First-principles data

Calculations on the surface dissociation step CHNH* + * → CNH* + H* on N/Ti-terminated TiN(100) with optB88-vdW//rev-vdW-DF2 (remark: the same calculation in rev-vdW-DF2 missed its lab check) yield a forward activation barrier from the adsorbed reactant of 1.48 eV.

With r2SCAN+rVV10//rev-vdW-DF2, we obtain for the reaction CH2CCCHCHCHCO* → CH2CCCHCHCHC* + O* on Rh(211) (remark: the same calculation in rev-vdW-DF2 missed its lab check; the slab's lower magnetic state isn't used) a forward activation barrier from the adsorbed reactant of 0.83 eV.

With RPBE//rev-vdW-DF2, we obtain for the reaction Al(acac)* → Al* + acac* on Al-terminated RuAl(100) (acac: acetylacetonate) a forward activation barrier from the adsorbed reactant of 0.84 eV.

With rev-vdW-DF2, we obtain for the reaction TiCpCl2* → TiCpCl* + Cl* on Si-terminated C49-TiSi2(021) (axes a < c < b) (remark: this method missed its lab check; the surface itself rearranges; a much lower path may exist) a forward activation barrier from the adsorbed reactant of 1.06 eV.

Calculations on the reaction SiHCl* → SiCl* + H* on W(110) with optB88-vdW//rev-vdW-DF2 (remark: the same calculation in rev-vdW-DF2 missed its lab check) yield a forward activation barrier from the adsorbed reactant of 0.03 eV.

With r2SCAN+rVV10//rev-vdW-DF2, we obtain for the surface reaction CHNH2* → NH2* + CH* on the Si termination of TiSi(210) indexed with b < c < a (remark: the same calculation in rev-vdW-DF2 missed its lab check) a forward activation barrier from the adsorbed reactant of 1.16 eV.

Calculations on the reaction AlH2Br* → AlH2* + Br* on Al-terminated Al3Ta(110) with r2SCAN+rVV10//rev-vdW-DF2 (remark: the same calculation in rev-vdW-DF2 missed its lab check) yield a forward activation barrier from the adsorbed reactant of 0.70 eV and a saddle-point energy with respect to the gaseous reactant of -1.74 eV.

With optB88-vdW//rev-vdW-DF2, we obtain for CH3NC(CH3)(O)NCH3(a) → CH3NC(CH3)(O)NCH2(a) + H(a) on the Co(0001) facet (remark: the same calculation in rev-vdW-DF2 missed its lab check) a forward activation barrier from the adsorbed reactant of 0.64 eV.

Calculations on CH3C(C)CH2(a) → CH3C(C)CH(a) + H(a) on the Ru(10-11) facet with rev-vdW-DF2 (remark: this method missed its lab check) yield a forward activation barrier from the adsorbed reactant of 0.29 eV.

Calculations on the reaction CH3CCCCH2* → CH2CCCCH2* + H* on Co/Si-terminated CoSi2(110) with rev-vdW-DF2 (remark: this method missed its lab check) yield a forward activation barrier from the adsorbed reactant of 0.73 eV.

Calculations on the reaction BH2Cl* → BHCl* + H* on Ni(111) with r2SCAN+rVV10//rev-vdW-DF2 (remark: the same calculation in rev-vdW-DF2 missed its lab check) yield a forward activation barrier from the adsorbed reactant of 0.33 eV and a saddle-point energy with respect to the gaseous reactant of -1.93 eV.

With RPBE//rev-vdW-DF2, we obtain for the reaction AlH3(N(CH3)3)* → AlH2(N(CH3)3)* + H* on Al-terminated θ-CuAl2(001) precovered with 21.9 Cu per nm² (slab cell with a surface area of 1.46 nm²) (remark: the surface itself rearranges; the layer rearranges into a lower form than its reference; an adsorbed state may be short-lived; it may split as it lands; the layer has a lower arrangement that the search missed; the barrier may be far too high, as the path may not begin at the reactant's lowest pose; counts from the reactant's rearranged layer; the top may be too high, as its layer is in a higher form than the reactant's; the layer is metastable) a forward activation barrier from the adsorbed reactant of 1.09 eV.

Calculations on the dissociation of adsorbed CHNH into adsorbed CNH and H on Ni/Si-terminated NiSi(010) (b < a < c setting) with optB88-vdW//rev-vdW-DF2 (remark: the same calculation in rev-vdW-DF2 missed its lab check) yield a forward activation barrier from the adsorbed reactant of 1.37 eV.

Calculations on the reaction Si2H6* → 2 SiH3* on Mo(110) precovered with 10.7 F per nm² (1.12 nm² cell) with rev-vdW-DF2 (remark: this method missed its lab check on clean surfaces' barriers; the layer rearranges into a higher form than its reference, and a lower one may exist; an adsorbed state may be short-lived; it may split as it lands; the layer has a lower arrangement that the search missed; only an estimate, as no saddle converged; further bonds break past the saddle) yield a forward activation barrier from the adsorbed reactant of 0.24 eV.

Calculations on the reaction CHC(O)O* → CHCO* + O* on Cu(111) with r2SCAN+rVV10//rev-vdW-DF2 (remark: the same calculation in rev-vdW-DF2 missed its lab check) yield a forward activation barrier from the adsorbed reactant of 0.39 eV.

With optB88-vdW//rev-vdW-DF2, we obtain for chlorine loss from adsorbed MoOCl2 (MoOCl2* → MoOCl* + Cl*) on the Mo/Si-terminated (110) slab of tetragonal MoSi2 (remark: the same calculation in rev-vdW-DF2 missed its lab check; the saddle has no imaginary mode on a rigid slab) a forward activation barrier from the adsorbed reactant of 0.19 eV.

With rev-vdW-DF2, we obtain for the reaction CH2CCH2* → CH2CCH* + H* on Mo/N-terminated β-Mo2N(001) (remark: this method missed its lab check) a forward activation barrier from the adsorbed reactant of 0.53 eV and a saddle-point energy with respect to the gaseous reactant of -2.46 eV.

With optB88-vdW//rev-vdW-DF2, we obtain for the reaction Pt(MeCp)(CH3)3* → Pt(cyclo[C(CH2)CHCHCHCH])(CH3)3* + H* on Si-terminated PtSi(011) (axes b < a < c) (remark: the same calculation in rev-vdW-DF2 missed its lab check) a forward activation barrier from the adsorbed reactant of 0.86 eV and a saddle-point energy with respect to the gaseous reactant of -0.26 eV.

Calculations on CH3CH(CH3)NCHCNC(CH3)CH3* → CH3CH(CH3)NCHCNC(CH2)CH3* + H* on the Si-terminated NiSi2(111) surface with RPBE//rev-vdW-DF2 yield a forward activation barrier from the adsorbed reactant of 0.78 eV.

With optB88-vdW//rev-vdW-DF2, we obtain for CNH* → NH* + C* on Al/Sc-terminated Al3Sc(111) (remark: the same calculation in rev-vdW-DF2 missed its lab check) a forward activation barrier from the adsorbed reactant of 0.28 eV.

With rev-vdW-DF2, we obtain for SiF2* → SiF* + F* on the Si-terminated NbSi2(10-12) surface (remark: this method missed its lab check) a forward activation barrier from the adsorbed reactant of 0.44 eV and a saddle-point energy with respect to the gaseous reactant of -1.36 eV.

Calculations on the surface dissociation step AlH2I* + * → AlH2* + I* on Al/Ni-terminated NiAl(110) with rev-vdW-DF2 (remark: this method missed its lab check) yield a forward activation barrier from the adsorbed reactant of 0.05 eV and a saddle-point energy with respect to the gaseous reactant of -2.04 eV.

Calculations on the reaction Ir(MeCp)(chd)* → Ir(cyclo[CH2CHCHCHCHCH])(MeCp)* + H* on Ir(111) precovered with 5.6 NH per nm² (1.61 nm² cell, chd: 1,3-cyclohexadiene) with RPBE//rev-vdW-DF2 (remark: the layer has a lower arrangement that the search missed; the search may have missed a lower arrangement of the layer; the reactant is unbound in this method, so this means little) yield a forward activation barrier from the adsorbed reactant of 1.63 eV.

With r2SCAN+rVV10//rev-vdW-DF2, we obtain for the reaction Sc(acac)* → Sc(CH3C(O)CHC(CH2)O)* + H* on Sc/Si-terminated ScSi(010) (axes c < a < b) (acac: acetylacetonate) (remark: the same calculation in rev-vdW-DF2 missed its lab check; the program warned about an electronic state; the barrier may be too low, as DFT didn't follow the whole path) a forward activation barrier from the adsorbed reactant of 0.91 eV.